DFT results

reaction Ti(N(CH3)2)3(Cp)* → Ti(cyclo[CCHCHCHCH])(N(CH3)2)3* + H* on Al-terminated γ-TiAl(110) by RPBE//rev-vdW-DF2 (remark: this method puts whole depositions too far uphill) -> reaction energy with each species adsorbed separately 0.02 eV
O vacancy in the vicinity of the a-InGa3Zn2O8/a-Al2O3 interface, 6.3 Å from interface 1 in a-InGa3Zn2O8, coordinated by 1 Ga, 2 In and 1 Zn by HSE06 (remark: one site in one model; one charge is only metastable; the glass itself may hold the carrier; a lower structure may be missing; this method missed its lab check) -> ε(+2/0) − E_VBM, a-InGa3Zn2O8 3.14 eV, trap level (+2/0) below EC of a-InGa3Zn2O8 -0.27 eV, ε(+2/0) − E_VBM, a-Al2O3 2.91 eV, trap level (+2/0) below EC of a-Al2O3 2.53 eV
otherwise clean Si(001)-2×1, band of the bend of GeH bonded to three Si (2 modes per cell) at the reacting site before the step H* + H* → H2(g) (at neighbouring atoms of two dimers in one row (Si-H and Ge-H)), 2.4 nm² cell by PBEsol -> mean harmonic wavenumber weighted by IR intensity 540 cm⁻¹
a-InGaO (In:Ga = 1:1), O atom (neighbours Ga at 1.83 Å (which has 4 O), Ga at 1.83 Å (4 O), In at 2.11 Å (6 O)), sample 1, generated by quenching, no defect introduced by r²SCAN (remark: not checked against measurements; a learned potential made the glass) -> initial-state chemical shift of the O 1s binding energy from its mean in the defect-free film 0.78 eV
amorphous InGaZnO4 with a low mass density of 5.24 g cm⁻³, In atom (bonded to 5 O; 3.00 Å from the defect) at an O vacancy holding one H (charge -1; as H on metal; the missing O was bonded to 2 Ga and 1 Zn; nearest metals Zn at 1.5 Å, Ga at 1.7 Å, Ga at 2.1 Å, In at 3.3 Å and In at 3.8 Å) by r²SCAN (remark: such values missed their lab check, which had only other elements; a learned potential made the glass; metals trap two of the electrons, and in HSE06 such forms are almost never as stable as charge +1; the sign means little, as η is near 1) -> C_Q(¹¹⁵In) -243 MHz, ηQ 0.94
4H-carborundum (space group #186), Sb-for-C substitution, 4H polytype, C(h) site, q = +1, no phonon-carrier scattering, directionally averaged by HSE06 (partly with r2SCAN force constants) + T-matrix and Boltzmann transport (remark: the same calculation in r2SCAN missed its lab check on dopants that give free carriers; the defect's scattering is probably a little low; rough, as it's largely extrapolated to long waves; from a small supercell, whose images affect the defect strongly) -> phonon thermal conductivity at room temperature and a defect density of 1 × 10²¹ cm⁻³ 48.6 W/(m·K)
SiO2-covered Si(001) strained by 1.5% in biaxial compression, O atom (bonded to 2 Si at 1.59 to 1.65 Å with an angle of 163°; 1.6 Å from the defect's centre; 0.3 Å into the amorphous SiO2 from the interface) at a Si dangling bond (backed by two Si and one O) (charge +1; 1.0 Å into the Si from the interface) in a stack by HSE06 ΔSCF (remark: atoms' shifts narrowly missed their lab check; one small model of the interface) -> O 1s chemical shift relative to the same atom in the absence of the defect 0.92 eV
bare Cu(111), reaction [CH3S]* + HfCp(NMe2)3 → NMe2* + [CH3S]Hf(C5H5)(NMe2)2 (HfCp(NMe2)3 = (cyclopentadienyl)tris(dimethylamido)hafnium) at a full inhibitor layer of methanethiol (bound by MeSH → CH3S* + ½ H2; 6.1 per nm²), less one molecule per cell,, 1.48 nm² cell by optB88-vdW//r2SCAN+rVV10 (remark: not checked against measurements) -> transition-state energy relative to the separated reactants 0.66 eV, transition-state energy relative to the adsorbed state 1.73 eV, ΔE, separated reactants → adsorbed products 0.22 eV, reaction energy from the separated reactants to the separated products 1.19 eV
hexagonal cobalt metal (space group #194), decohesion at a (0001) layer of indium atoms substituting for cobalt, In areal density 4.78 nm⁻², i.e. 1 per 4 in-plane primitive cells, uncharged cell, interlayer spacing 1.98 Å at the cut by PBEsol -> energy per unit area to pull the two half-crystals rigidly apart by 2.2 Å 3.903 J/m2, rigid separation energy in the large-separation limit 4.180 J/m2
clean (110) surface of InP following HF adsorption to a coverage of 8.2 molecules/nm², 1.47 nm² slab cell by r2SCAN+rVV10 (remark: a rebuilt layer, which a real surface needn't reach; from a provisional projection) -> average ICOHP of the intact P–In back bonds before surface modification (lifted surface P bonded to 2 added H) -5.06 eV, average ICOHP of the intact P–In back bonds after modification for a lifted surface P atom bonded to 2 added H -5.15 eV
a-HfO2 with a surface OH coverage of 6.7 per nm², reaction [I]* + HfCp(NMe2)3 → NMe2* + [I]Hf(C5H5)(NMe2)2 (HfCp(NMe2)3 = (cyclopentadienyl)tris(dimethylamido)hafnium) at a full inhibitor layer of iodoethane (bound by EtI → C2H5* + I*; 1.7 per nm²), less one molecule per cell,, in-plane cell area 1.19 nm² by HSE06-D3(BJ)//r2SCAN+rVV10 (remark: not checked against measurements; in the adsorbed product the ligand only bridges to the surface; one patch of a glass that a learned potential made) -> ΔE, separated reactants → adsorbed products -0.31 eV
cubic ruthenium monosilicide (space group #221), F-for-Ru substitution by LAK + defect scattering theory (remark: not checked against measurements) -> dilute-limit defect resistivity per at.% 11.5 μΩ cm per at.%
the reaction AlO* → Al* + O* on Mo(110) by rev-vdW-DF2 (remark: the saddle has no imaginary mode on a rigid slab) -> length of the breaking Al-O bond in the transition state 2.72 angstrom, Bader charge on the adsorbate in the transition state (net) -0.61 e, zero-point energy contribution to the forward activation barrier -0.01 eV
beta-Si3N4 (space group P63/m), vanadium (V, which isn't a vacancy) on Si's site, net spin 1 μB at charge 0 and 2 μB at charge -1 by DD-r2SCAN (remark: such values missed their lab check) -> emission FWHM at 0 K for electron capture in charge state 0 0.64 eV, emission linewidth at 0 K for hole capture by the -1 charge state 0.62 eV
the gas-phase reaction CaEt2 → CaEt + Et by PBE0-D3(BJ) (remark: not checked against measurements) -> ΔH_diss(298 K) of the bond 167.7 kJ/mol, molar reaction entropy Δ_rS_m at 298 K and 1 bar 159 J/(mol K)
diamond (carbon), B at a substitutional site neighboring a H interstitial, charge-state-specific ground-state geometry by r²SCAN -> minimum principal component of the elastic dipole tensor for q = 0 (positive = expansive) 9.2 eV, intermediate eigenvalue of the elastic dipole tensor in charge state 0 (positive for lattice expansion) 10.7 eV, largest eigenvalue of the defect force-dipole tensor at charge 0 (positive when the defect expands the lattice) 17.5 eV
elementary step SiHCl3* → SiHCl2* + Cl* on the CoSi2(111) surface by non-spin-polarized r2SCAN+rVV10//rev-vdW-DF2 (remark: the same calculation in rev-vdW-DF2 missed its lab check; these minima needn't be the lowest) -> ETS − E_min, with min the local minimum just before the transition state 0.968 eV, reverse Ea from the product-side minimum next to the TS 1.475 eV
monoclinic zirconium(IV) oxide (space group #14), Ge-for-Zr substitution, M_tot = 0 μ_B at q = 0, M_tot = 1 μ_B at q = -1 by r²SCAN (remark: one charge is never the lowest (negative U); the host also self-traps holes; such energies were too low in their lab check) -> vertical photoluminescence energy for hole capture at charge -1 1.51 eV
amorphous In-Ga-Zn oxide (In:Ga:Zn = 3:1:2), H atom (neighbours Zn at 1.62 Å (which has 3 O), Zn at 1.84 Å (4 O); nearest O at 2.38 and 2.72 Å) at an O vacancy holding two H (charge 0; as two H on metals; the missing O was bonded to 2 In, 1 Ga and 1 Zn; nearest metals In at 2.1 Å, In at 2.1 Å, Ga at 2.3 Å, Zn at 2.8 Å and Ga at 3.3 Å) by HSE06 on r2SCAN geometries (remark: such values missed their lab check, which had only other elements; a learned potential made the glass; includes a lasting rearrangement of the glass) -> quadrupolar coupling C_Q(²H) 0.055 MHz, ηQ 0.39
Mg-Ta co-doped wurtzite AlN with 25% Mg and 12.5% Ta on the cation sites, (0001) film, -2% biaxial strain, one Al30Mg12Ta6N48 SQS by r²SCAN (remark: not checked against measurements) -> stiffened longitudinal acoustic velocity along c 8.33 km/s
Ca-Zr co-doped wurtzite GaN with 8.33% Ca and 8.33% Zr on the cation sites, (0001) film, -2% biaxial strain, one Ga40Ca4Zr4N48 SQS by LDA (remark: the same calculation in r2SCAN+rVV10 missed its lab check) -> high-frequency dielectric constant perpendicular to the c axis 6.01, ion-clamped dielectric constant parallel to c 6.31
hexagonal lanthanum sesquioxide (space group #164), Se-for-O substitution, Wyckoff 1a site, coordinated by 6 La and 6 O, mean neighbour distance 2.94 Å by r²SCAN -> distance between Se and its nearest neighbor La in the 0 charge state 2.90 angstrom, off-centre displacement of the Se atom at charge 0 0.00 angstrom, distance between Se and its nearest neighbor La in the -1 charge state 2.89 angstrom, off-centre displacement of the Se atom at charge -1 0.00 angstrom
a-Si4O5N2, one N2 molecule, bottleneck of one simulation cell, ring of 6 Si + 3 N + 3 O, centred 1.89 Å from the closest atom of the pristine glass, closest contact N···O 2.50 Å by transition-state theory on r2SCAN+rVV10 (remark: not checked against measurements; a learned potential made the glass; uncertain by an order of magnitude or more; a real film may be far more permeable) -> log10 P at 25 °C for that cell (dilute-gas permeability P in mol/(m·s·Pa)) -40.2, log10 P at 200 °C for that cell (dilute-gas permeability P in mol/(m·s·Pa)) -30.9, log10 P at 400 °C for that cell (dilute-gas permeability P in mol/(m·s·Pa)) -26.2, log10 P at 900 °C for that cell (dilute-gas permeability P in mol/(m·s·Pa)) -21.3
interstitial La in a-C:H (36 at.% H), charge state +1, ground-state site in each structural model, averaged over models by r²SCAN (remark: this method missed its lab check; the glass is a bond-switching model) -> shortest La–X distance (X = any atom) 2.28 angstrom
an isolated pair of neutral H and V atoms, lowest electronic state found, head-on collision, by centre-of-mass energy by scalar-relativistic PBE0 (remark: not checked against measurements) -> minimum approach distance at an energy of 1 eV 1.119 angstrom, minimum approach distance at an energy of 3 eV 1.028 angstrom, minimum approach distance at an energy of 10 eV 0.848 angstrom, minimum approach distance at an energy of 30 eV 0.640 angstrom, minimum approach distance at an energy of 100 eV 0.4354 angstrom, minimum approach distance at an energy of 300 eV 0.2803 angstrom
Sb-substituted m-phase Hf0.5Zr0.5O2 (P21/c) with a Sb cation fraction of 18.8% and a compensating O-vacancy fraction of 4.69%, fully relaxed, single Hf13Zr13Sb6O61 SQS by HSE06 on r2SCAN+rVV10 geometries (remark: not checked against measurements) -> highest occupied level relative to that of the polar Pca2_1 phase, aligned at the anions 0.23 eV, CBM relative to the polar Pca21 phase's CBM, anion-aligned -0.40 eV
one Ti atom on free-standing graphene with a single C vacancy under 6% biaxial tensile strain by r2SCAN+rVV10 (remark: this method missed its lab check) -> binding energy at the most stable site, relative to the free atom (positive = bound) 8.83 eV, energy at the penetration transition state, referenced to the free atom -6.96 eV, energy of the Ti atom at its global minimum site, bulk Ti as reference -3.95 eV, E_f of the penetration transition state (μ_Ti = bulk Ti) -2.08 eV, energy of the lowest-energy site referenced to the adatom on the pristine sheet -6.58 eV, energy at the through-sheet saddle point with respect to an adatom on the defect-free sheet -4.71 eV
cubic aluminium (space group #225), freestanding nanowire (growth direction [111], diameter 0.45 nm), 7 atoms in one repeat length by RPBE on rescaled r2SCAN geometries (remark: not checked against measurements) -> E − E_bulk per atom at 0 K 0.952 eV/atom, excess energy per unit nominal surface area at 0 K 1.05 J/m2
N interstitial at the Σ5 (310)[001] symmetric tilt grain boundary in CsCl-type NiAl, solute concentration at the boundary of 1 atom/0.78 nm² by PBEsol (remark: not checked against measurements) -> E_seg at the most stable site, relative to a bulk NiAl interstitial site (negative = bound) -1.24 eV
a-Al2O3 with a surface OH coverage of 7.2 per nm², reaction AlMe2(OiPr) → AlC5H13O(H)* (in which the surface's O-H bond parts, with what it took from the surface in brackets; AlMe2(OiPr) = isopropoxodimethylaluminium), in-plane cell area 1.11 nm² by r2SCAN+rVV10 (remark: one patch of a glass that a learned potential made; the slab has a lower form) -> O–H bond length of the newly formed bond in the product 1.09 angstrom
the reaction TiCl3* → TiCl2* + Cl* on N/Ti-terminated TiN(100) by optB88-vdW//rev-vdW-DF2 (remark: this method puts whole depositions too far uphill) -> reaction energy with each species adsorbed separately 0.49 eV
Lu+Ta co-substituted HfO2 with the tetragonal P42/nmc structure (cation-site fractions: 12.5% Lu, 12.5% Ta), fully relaxed, single Hf24Lu4Ta4O64 SQS by r²SCAN (remark: the same calculation in r2SCAN+rVV10 missed its lab check) -> energy referenced to the polar Pca21 structure 38.1 meV per formula unit